| formula | symmetry | system | theory | remark | result |
|---|---|---|---|---|---|
| PbPtO4 | I41md | on the lattice of SnPtO4 | HSE | without LO-TO splitting | highest-frequency Γ mode without LO–TO splitting 843 cm-1 |
| Ba₂Zn₄AlGaCd₂ | #38 | - | r²SCAN | - | lowest ω_opt(Γ) (< 0 if imaginary) 44.30 cm-1 |
| TaRhAu₂ intermetallic | #123 | - | LDA | - | electronic density of states near the Fermi level (within about 0.2 eV) 1.136 states/eV per atom; mean Fermi speed 2.698 10⁵ m/s |
| Cd4SnS5 | I4/mmm | - | HISS | - | volume 20.9 A^3/atom |
| cesium lead thallium chloride CsPbTlCl₆ | #149 | ε_biax = +2% in the (112̄0) plane | mBEEF | - | volume 38.4 A^3/atom |
| Ga₂Te₂BrI | #8 | - | rVV10 | - | bulk modulus B0 18 GPa |
| MnCoNiAl intermetallic | #216 | - | GGA-PBEsol | - | c12 157.2 GPa; c44 148.0 GPa; largest atomic spin magnetic moment 3.107 Bohr magnetons; Hill-averaged Poisson ratio 0.290; longitudinal acoustic velocity (polycrystalline average) 6.528 km/s; S-wave velocity of the polycrystalline material 3.549 km/s |
| YAgGa2Al | I-4m2 | - | TM | - | electronic density of states near the Fermi level (within about 0.2 eV) 0.211 states/eV per atom |
| titanium copper boride TiCuB | #63 | ε_biax = -1.5% in the (001) plane | MACE-MPA-0 (machine-learned potential) | - | lowest ω_opt(Γ) (< 0 if imaginary) 144.0 cm-1 |
| ScBi₂SbSe₂Te₄ | #6 | - | rVV10 | - | ΔEf -0.52 eV atom⁻¹ |
| AuCoS2 | P63/mmc | - | GGA-PBEsol | - | polycrystalline shear modulus in the Voigt-Reuss-Hill approximation 45.27 GPa; Hill-averaged Young's modulus 121.3 GPa; c11 171.8 GPa; c12 69.72 GPa; c13 88.97 GPa |
| barium calcium phosphide BaCa₂P₂ | #164 | - | ωB97X | - | calculated energy band gap 6.52 eV |